When Zr2B3 (Cmcm) (-1% uniaxial strain along [001]) is calculated with PET-OMAD-S (machine-learned potential), the strain energy is 1.591 meV/atom and the uniaxial stress (tension positive) is -4.442 GPa.